DFT results

r2SCAN+rVV10//rev-vdW-DF2 predicts that dissociation of adsorbed AlH(CH<sub>3</sub>)<sub>2</sub> into Al(CH<sub>3</sub>)<sub>2</sub>* and H* on Al-terminated RuAl(100) bearing 11.2 CO per nm² (1.07 nm² cell) (remark: the same calculation in rev-vdW-DF2 missed its lab check on clean surfaces' barriers; an adsorbed state may be short-lived; the surface itself rearranges; the layer rearranges into a higher form than its reference, and a lower one may exist) has a forward barrier E<sub>a</sub>,fwd, referenced to the adsorbed reactant of 1.00 eV. RPBE//rev-vdW-DF2 gives the reaction Ni(iPr-dad)* → Ni(CH3CH(CH2)NCHCHNCH(CH3)CH3)* + H* on Al-terminated NiAl(100) (iPr-dad: 1,4-diisopropyl-1,4-diazabutadiene) a forward barrier E<sub>a</sub>,fwd, referenced to the adsorbed reactant of 1.37 eV. optB88-vdW//rev-vdW-DF2 predicts that the dissociation of adsorbed I2 into 2 adsorbed I on Ni/Si-terminated NiSi(111) precovered with O at 13.0 atoms/nm² (1.16 nm² cell) (remark: the same calculation in rev-vdW-DF2 missed its lab check on clean surfaces' barriers; the surface itself rearranges; the layer rearranges into a lower form than its reference; an adsorbed state may be short-lived; the layer has a lower arrangement that the search missed; counts from the reactant's rearranged layer; the top may be too high, as its layer is in a higher form than the reactant's; may include a further rebuilding of the surface; only an estimate, as no saddle converged) has a forward barrier E<sub>a</sub>,fwd, referenced to the adsorbed reactant of 0.38 eV. rev-vdW-DF2 predicts that the reaction Ir(C2H4)2(acac)* → Ir(CH3C(O)CC(CH3)O)(C2H4)2* + H* on Ir(211) precovered with 2.2 Si per nm² (1.82 nm² cell, acac: acetylacetonate) (remark: this method missed its lab check on clean surfaces' barriers; an adsorbed state may be short-lived) has a forward barrier E<sub>a</sub>,fwd, referenced to the adsorbed reactant of 0.61 eV. r2SCAN+rVV10//rev-vdW-DF2 gives the reaction Si2H6* → SiH3SiH2* + H* on Si-terminated TaSi2(10-12) precovered with 15.7 F per nm² (1.53 nm² cell) (remark: the same calculation in rev-vdW-DF2 missed its lab check on clean surfaces' barriers; the surface itself rearranges; the layer rearranges into a lower form than its reference; it may split as it lands; the layer has a lower arrangement that the search missed; counts from the reactant's rearranged layer; the search may have missed a lower arrangement of the layer; may include a further rebuilding of the surface) a forward barrier E<sub>a</sub>,fwd, referenced to the adsorbed reactant of 0.80 eV. RPBE//rev-vdW-DF2 gives hydrogen loss from adsorbed CH<sub>3</sub>CH<sub>2</sub>OH (CH<sub>3</sub>CH<sub>2</sub>OH* → CH<sub>2</sub>CH<sub>2</sub>OH* + H*) on the Rh(111) slab carrying 1.9 preadsorbed C5H4Me groups per nm² (1.57 nm² cell) (remark: the reactant is unbound in this method, so this means little) a forward barrier E<sub>a</sub>,fwd, referenced to the adsorbed reactant of 1.06 eV. RPBE//rev-vdW-DF2 gives the reaction CoCl2* → CoCl* + Cl* on Si-terminated CoSi2(111) precovered with 10.8 H per nm² (1.12 nm² cell) a forward barrier E<sub>a</sub>,fwd, referenced to the adsorbed reactant of 1.12 eV, a reverse barrier referenced to the products adsorbed separately of 1.59 eV, an E<sub>TS</sub> relative to the gas-phase reactant of -1.12 eV and a change in transition-state energy from the clean surface, with both energies relative to the gas of 0.94 eV. RPBE//rev-vdW-DF2 predicts that the decomposition of surface-bound SiF<sub>2</sub>N(CH<sub>3</sub>)<sub>2</sub> to surface-bound SiFN(CH<sub>3</sub>)<sub>2</sub> and F on Si-terminated ZrSi<sub>2</sub>(021) (c < a < b) has a forward barrier E<sub>a</sub>,fwd, referenced to the adsorbed reactant of 1.30 eV. rev-vdW-DF2 gives surface decomposition of SiHBr* to SiBr* + H* on the Si termination of Mo<sub>5</sub>Si<sub>3</sub>(110) (remark: this method missed its lab check) a forward barrier E<sub>a</sub>,fwd, referenced to the adsorbed reactant of 0.56 eV. RPBE//rev-vdW-DF2 predicts that MoOCl<sub>4</sub>* → MoOCl<sub>3</sub>* + Cl* on Mo(321) precovered with 16.2 B/nm² (1.11 nm² cell) (remark: it may split as it lands; the search may have missed a lower arrangement of the layer; the top lies below the separated reactants or products) has a forward barrier E<sub>a</sub>,fwd, referenced to the adsorbed reactant of -0.03 eV. RPBE//rev-vdW-DF2 gives the reaction Hf(MeCp)N* → HfN* + (MeCp)* on Hf/N-terminated HfN(100) (remark: DFT didn't follow the whole path) a forward barrier E<sub>a</sub>,fwd, referenced to the adsorbed reactant of 1.30 eV. r2SCAN+rVV10//rev-vdW-DF2 gives HCOOH(ad) → CHOH(ad) + O(ad) on Cp/Ru(10-15) (Cp precoverage 1.8 × 10¹⁴ cm⁻²) (1.69 nm² cell) (remark: the same calculation in rev-vdW-DF2 missed its lab check on clean surfaces' barriers) a forward barrier E<sub>a</sub>,fwd, referenced to the adsorbed reactant of 0.83 eV and a reverse barrier referenced to the products adsorbed separately of 1.75 eV. RPBE//rev-vdW-DF2 gives Cl transfer to the surface (MoO<sub>2</sub>Cl<sub>2</sub>* → MoO<sub>2</sub>Cl* + Cl*) on the Si-terminated Mo<sub>3</sub>Si(110) slab with a preadsorbed Mo layer of 17.7 atoms nm⁻² (1.35 nm² cell) (remark: an adsorbed state may be short-lived; it may split as it lands) a forward barrier E<sub>a</sub>,fwd, referenced to the adsorbed reactant of 0.01 eV. rev-vdW-DF2 predicts that the reaction Ni(CH2CHCH2)2* → Ni(CH2CHCH2)(CH2CHCH)* + H* on Si-terminated NiSi2(111) precovered with 15.6 Ni per nm² (1.15 nm² cell) (remark: this method missed its lab check on clean surfaces' barriers; an adsorbed state may be short-lived; the barrier may be too low, as DFT didn't follow the whole path) has a forward barrier E<sub>a</sub>,fwd, referenced to the adsorbed reactant of 0.49 eV. optB88-vdW//rev-vdW-DF2 predicts that the reaction HCl* → Cl* + H* on Ru/Si-terminated CsCl-type RuSi(110) precovered with 8.2 Cl per nm² (0.97 nm² cell) (remark: the same calculation in rev-vdW-DF2 missed its lab check on clean surfaces' barriers; the surface itself rearranges; the layer has a lower arrangement that the search missed; the layer rearranges into a higher form than its reference, and a lower one may exist; the search may have missed a lower arrangement of the layer) has a forward barrier E<sub>a</sub>,fwd, referenced to the adsorbed reactant of 0.59 eV. RPBE//rev-vdW-DF2 gives the reaction SiHCl3* → SiHCl2* + Cl* on Si-terminated tetragonal MoSi2(112) precovered with 5.6 I per nm² (1.24 nm² cell) (remark: the surface itself rearranges; the barrier may be too high, as the path starts above the reactants' lowest state; the layer rearranges into a higher form than its reference, and a lower one may exist; the search may have missed a lower arrangement of the layer; the reactant is unbound in this method, so this means little) a forward barrier E<sub>a</sub>,fwd, referenced to the adsorbed reactant of 2.84 eV. optB88-vdW//rev-vdW-DF2 predicts that the reaction CO2* → CO* + O* on Al-terminated Ni2Al3(10-11) (remark: the same calculation in rev-vdW-DF2 missed its lab check) has a forward barrier E<sub>a</sub>,fwd, referenced to the adsorbed reactant of 0.67 eV and an E<sub>TS</sub> relative to the gas-phase reactant of -1.33 eV. r2SCAN+rVV10//rev-vdW-DF2 predicts that the reaction Pt(CH3)(Cp)* → Pt(CH3)* + (Cp)* on Pt(111) (remark: the same calculation in rev-vdW-DF2 missed its lab check; an adsorbate's ring lies on the surface, and has nearly left its metal; the saddle has no imaginary mode on a rigid slab) has a forward barrier E<sub>a</sub>,fwd, referenced to the adsorbed reactant of 0.47 eV. optB88-vdW//rev-vdW-DF2 gives the reaction AlI3* → AlI2* + I* on Al-terminated γ-TiAl(110) precovered with 17.5 Al per nm² (1.37 nm² cell) (remark: the same calculation in rev-vdW-DF2 missed its lab check on clean surfaces' barriers) a forward barrier E<sub>a</sub>,fwd, referenced to the adsorbed reactant of 0.22 eV and an E<sub>TS</sub> relative to the gas-phase reactant of -1.67 eV. RPBE//rev-vdW-DF2 predicts that C<sub>2</sub>H<sub>5</sub>* dissociating to CH<sub>3</sub>CH* + H* on Al/Cu-terminated η2-CuAl(001) (b < c < a) has a forward barrier E<sub>a</sub>,fwd, referenced to the adsorbed reactant of 1.80 eV. rev-vdW-DF2 predicts that the surface reaction C<sub>2</sub>H<sub>5</sub>* → CH<sub>3</sub>* + CH<sub>2</sub>* on C54 TiSi<sub>2</sub>(131) (Si/Ti termination, a < b < c setting) (remark: this method missed its lab check) has a forward barrier E<sub>a</sub>,fwd, referenced to the adsorbed reactant of 1.08 eV. RPBE//rev-vdW-DF2 gives the reaction Zr(CH3)CpCl2* → ZrCpCl2* + CH3* on Al-terminated D023-ZrAl3(110) a forward barrier E<sub>a</sub>,fwd, referenced to the adsorbed reactant of 0.00 eV. rev-vdW-DF2 gives the reaction Ni(PF3)* → Ni* + PF3* on Ni-terminated δ-Ni2Si(100) (axes b < a < c) precovered with 8.6 SiCl per nm² (1.05 nm² cell) (remark: this method missed its lab check on clean surfaces' barriers; the layer rearranges into a higher form than its reference, and a lower one may exist; the layer has a lower arrangement that the search missed) a forward barrier E<sub>a</sub>,fwd, referenced to the adsorbed reactant of 0.31 eV.